formula, theory, remark, reaction energy at infinite separation of the adsorbed species [eV]
chlorine loss from adsorbed SiCl3N(CH3)2 (SiCl3N(CH3)2* → SiCl2N(CH3)2* + Cl*) on the Ni/Si-terminated NiSi(010) slab with bulk axes b < a < c, rev-vdW-DF2, not checked against measurements, -1.43